First-principles data

r²SCAN+rVV10//rev-vdW-DF2 gives the reaction Cu(hfac)(vtms)(g) + 7/2 [AlH(CH3)2]2(g) → CuAl2(s) + Al(hfac)(CH3)2(g) + 4 Al(CH3)3(g) + vtms(g) + 7/2 H2(g) (hfac: hexafluoroacetylacetonate, vtms: vinyltrimethylsilane, SiC5H12) (remark: this method missed its lab check, putting depositions too far uphill) an electronic contribution to the reaction energy of 0.06 eV, a ΔG at 200 °C with each gas at 1 bar of -3.63 eV, a ΔG at 300 °C with each gas at 1 bar of -4.34 eV and a ΔG at 400 °C with each gas at 1 bar of -5.05 eV.
HSE06 ΔSCF on r²SCAN geometries predicts that Ti on Zr's site next to interstitial O in monoclinic ZrO2 (P21/c) (charge -2, atom: Ti with 7 O at 1.86 to 2.62 Å, part of the defect) (remark: such values missed their lab check, which had only other elements) has a Ti 2p binding energy minus that of titanium substituting for zirconium in charge state 0 of -0.58 eV.
HSE06 on r²SCAN+rVV10 geometries predicts that sphalerite-type GaN with Mg and Mo occupying 25% and 8.33% of the cation sublattice, respectively (stress-free, one quasi-random Ga32Mg12Mo4N48 cell) (remark: not checked against measurements) has a valence-band-edge shift from the wurtzite phase, referenced to the anions of -0.40 eV and a lowest unoccupied level relative to that of the wurtzite phase, aligned at the anions of 0.16 eV.
r²SCAN ΔSCF on r²SCAN+rVV10 geometries predicts that a Zn atom (bonded to 3 O of the surface) of the adsorbed product of the step O-H* + O-ZnEt* → (O)2Zn* + C2H6 (earlier: ZnEt2 binds at O-H and loses Et as C2H6) on am-InGaZnO₄ with a surface OH concentration of 6.9 per nm² (coverage 0.86 per nm²) (remark: its lab check passed, but had no case like this; one small patch, and a learned potential made the glass; the surface is metastable, as it has a lower form; the product may have lower forms) has a Zn 2p3/2 binding energy shift relative to the substrate peak of 1.42 eV, an initial-state term of ΔEB(Zn 2p3/2) relative to the substrate line of 1.15 eV and a final-state contribution to the Zn 2p3/2 core-level shift relative to the substrate peak of 0.27 eV.
rev-vdW-DF2//r²SCAN+rVV10 predicts that the removal of one surface atom as WF6(g) on clean W(100) surface after uptake of 15.0 F atoms/nm² (0.80 nm² cell) (remark: not checked against measurements; an upper bound; r2SCAN+rVV10's magnetism here may be an artefact) has an energy of removal at the most favourable site found, using surface ligands where any are needed of 4.64 eV.
RPBE//r²SCAN+rVV10 gives a neutral Se atom on Ge's site in clean Ge(001)-2×1 (1.28 nm² cell) (remark: r2SCAN+rVV10 missed its lab check; includes a rearrangement of the surface; may include the trapping of the dopant's carrier; the dopant has lost some of that site's bonds) a segregation energy from layer 9 to layer 4 (beneath a dimer row), negative if favorable of -1.00 eV.
r²SCAN+rVV10 gives the band of the symmetric Si-C stretch of CH3 bonded to Si (one mode per cell) at the reacting site after the step S-H* + SiMe3(NMe2) → S-SiMe3* + HNMe2 on mixed adlayer of H₂S, SH and H on sphalerite-structure ZnS(110), formed by adsorbing one molecule per top-layer Zn and dissociating a third of the molecules (1.2 nm² cell) (remark: the product may have lower forms) an average length of the bonds undergoing the stretching vibration of 1.858 Å and a longitudinal Cartesian force constant between the bonded atoms of 15.2 eV/Å².
HSE06+D3(BJ) predicts that near-interface V_O, amorphous Al₂O₃ on 1L WSe₂ (4.1 Å into the amorphous Al2O3 from interface 1, at a site bonded to 4 Al) (remark: one site in one model; one charge is only metastable; the glass itself may hold the carrier; includes a wider rearrangement of the stack; not converged with the cell's size; an unsure charge correction; a lower structure may be missing; this method missed its lab check) has a (+2/+1) charge transition level above the VBM of monolayer WSe₂ of 2.67 eV, an E_CBM(monolayer WSe₂) − ε(+2/+1) of -0.92 eV, a +2/+1 trap level above the valence band edge of amorphous Al₂O₃ of 5.01 eV, a separation between the amorphous Al₂O₃ conduction-band edge and the +2/+1 trap level, EC − Et of 0.43 eV, a (+2/0) charge transition level above the VBM of monolayer WSe₂ of 2.16 eV and an E_CBM(monolayer WSe₂) − ε(+2/0) of -0.41 eV.
r²SCAN gives the O atom (of those within 4 Å) whose 1s level changes most at an O vacancy holding one H (charge +1) in amorphous In-Ga-Zn oxide (In:Ga:Zn = 10:1:1) (remark: such values missed their lab check; a learned potential made the glass; some sites aren't minima in HSE06) an unsigned ¹⁷O QCC (C_Q), avg. of 21 sites of 3.42 MHz, a minimum magnitude of the ¹⁷O quadrupolar coupling constant C_Q over 21 sites of 1.37 MHz, an upper end of the range of ¹⁷O C_Q magnitudes across 21 sites of 5.88 MHz, a site-to-site variation in the absolute ¹⁷O quadrupole coupling constant C_Q (1σ, 21 sites) of 1.61 MHz, a mean ¹⁷O abs(C_Q), 7 sites bonded to 3 In of 4.97 MHz and a mean ¹⁷O abs(C_Q), 4 sites bonded to 4 In of 2.24 MHz.
r²SCAN gives a single interstitial Ni atom in a-HfSiO₄ (charge +2, mean over cells' lowest sites) (remark: a learned potential made the glass) a QTAIM charge of Ni of 1.34 e and a total spin moment M_tot of 2 μB.
r²SCAN+rVV10 predicts that lone calcium atom on a free-standing one-layer 1H-WSe₂ membrane with a small pore of two neighbouring missing Se columns (at the transition state for passing through) (remark: an electronic state is unsure; the highest hop lies on one face, not in the crossing) has a magnitude of z relative to the sheet midplane of 3.35 Å, a QTAIM charge of Ca of 1.49 e, a Hirshfeld-partitioned spin magnetization on Ca of 0.05 μB, a total spin moment M_tot of 2 μB, a closest Ca–Se distance of 2.63 Å and a closest Ca–W distance of 3.35 Å.
r²SCAN gives a single interstitial Co atom in a-Si₄O₅N₂ (charge 0, mean over cells' lowest sites) (remark: this method missed its lab check; a learned potential made the glass; charge or spin leaves the guest in some cells) a distance from Co to its nearest neighbor of 1.85 Å.